DFT results

1. antiperovskite Ca<sub>3</sub>SnO: PBEsol G-modulus 50 GPa, tensile modulus 118 GPa
2. interface of In<sub>0.4375</sub>Ga<sub>0.5625</sub>As<sub>0.6875</sub>P<sub>0.3125</sub> with Ga<sub>0.625</sub>Al<sub>0.375</sub>As on a (001) GaAs substrate: HSE06+SOC conduction band discontinuity ΔE<sub>c</sub> (positive if higher in Ga0.625Al0.375As) 0.460 eV, valence band discontinuity ΔE<sub>v</sub> (positive if higher in In<sub>0.4375</sub>Ga<sub>0.5625</sub>As<sub>0.6875</sub>P<sub>0.3125</sub>) 0.216 eV, calculated band gap E<sub>g</sub> of In<sub>0.4375</sub>Ga<sub>0.5625</sub>As<sub>0.6875</sub>P<sub>0.3125</sub> 1.14 eV, calculated band gap E<sub>g</sub> of Ga0.625Al0.375As 1.81 eV
3. Ia-3 Lu<sub>2</sub>O<sub>3</sub> (110)/Fm-3m Rb<sub>2</sub>TeCl<sub>6</sub> (110) interface: r2SCAN+rVV10 with HSE06 band edges valence band discontinuity ΔE<sub>v</sub> (positive if higher in Lu<sub>2</sub>O<sub>3</sub>) 0.424 eV, conduction band discontinuity ΔE<sub>c</sub> (positive if higher in Lu<sub>2</sub>O<sub>3</sub>) 3.07 eV
4. PbI<sub>2</sub>/BiOI bilayer: HSE06 with r2SCAN's spin-orbit shift calculated band gap E<sub>g</sub> of BiOI 2.01 eV, calculated band gap E<sub>g</sub> of PbI<sub>2</sub> 2.54 eV
5. Pbcn FeAl<sub>3</sub>Si<sub>2</sub> (100)/P4<sub>2</sub>/mnm SnO<sub>2</sub> (101) interface: r2SCAN+rVV10 shortest film–substrate distance 1.78 Å, interfacial dipole -1.04 eV
6. interface of Ga<sub>0.125</sub>In<sub>0.875</sub>As with In<sub>0.25</sub>Al<sub>0.75</sub>As<sub>0.875</sub>Sb<sub>0.125</sub> on a (001) In<sub>0.375</sub>Al<sub>0.625</sub>As substrate: HSE06+SOC conduction band discontinuity ΔE<sub>c</sub> (positive if higher in In<sub>0.25</sub>Al<sub>0.75</sub>As<sub>0.875</sub>Sb<sub>0.125</sub>) 1.00 eV, valence band discontinuity ΔE<sub>v</sub> (positive if higher in Ga0.125In0.875As) 0.360 eV, calculated band gap E<sub>g</sub> of Ga0.125In0.875As 0.376 eV, calculated band gap E<sub>g</sub> of In<sub>0.25</sub>Al<sub>0.75</sub>As<sub>0.875</sub>Sb<sub>0.125</sub> 1.74 eV
7. Pm-3m BaZrO<sub>3</sub> (100)/R-3 Ba<sub>2</sub>BiSbO<sub>6</sub> (01-12) interface, fit 3: r2SCAN+rVV10 shortest film–substrate distance 2.00 Å
8. Pca2<sub>1</sub> HfO<sub>2</sub> (210)/P3<sub>1</sub>21 GeO<sub>2</sub> (10-10) interface: r2SCAN+rVV10 with HSE06 band edges valence band discontinuity ΔE<sub>v</sub> (positive if higher in HfO<sub>2</sub>) 0.704 eV, conduction band discontinuity ΔE<sub>c</sub> (positive if higher in HfO<sub>2</sub>) 1.31 eV